DFT results

| Compound | Symmetry | Case | Method | δ(Os) relative to the ¹⁸⁹Ir source [mm/s] |
|---|---|---|---|---|
| monoclinic strontium gallium osmium oxide (SrGaOsO<sub>5</sub>) | C2/c, no. 15 | 189Os nuclear gamma resonance (NGR) spectrum | r2SCAN meta-GGA | 0.00 |
| cubic lanthanum osmium antimonide (LaOs<sub>4</sub>Sb<sub>12</sub>) | Im-3, no. 204 | 189Os nuclear gamma resonance (NGR) spectrum | r2SCAN meta-GGA | 0.78 |
| triclinic cesium lanthanum osmium bromide (Cs<sub>4</sub>La<sub>6</sub>OsBr<sub>13</sub>) | P-1, no. 2 | 189Os nuclear gamma resonance (NGR) spectrum | r2SCAN+rVV10 | -3.25 |
| OsRbCs2O4 | C2 | 189Os Mössbauer resonance | r2SCAN meta-GGA | -2.89 |
| UNpNiOs | F-43m | 189Os Mössbauer spectrum | r2SCAN meta-GGA | -1.02 |
| tetragonal radium magnesium osmium hydride (RaMg<sub>2</sub>OsH<sub>8</sub>) | P4<sub>2</sub>/mmc, no. 131 | 189Os nuclear gamma resonance (NGR) spectrum | r2SCAN meta-GGA | 0.30 |
| Eu2Os2Si2B | C2/m | 189Os Mössbauer spectrum | r2SCAN meta-GGA | -0.55 |
| double perovskite OsFeCa<sub>2</sub>O<sub>6</sub> | - | 189Os nuclear gamma resonance (NGR) spectrum | r2SCAN meta-GGA | -0.17 |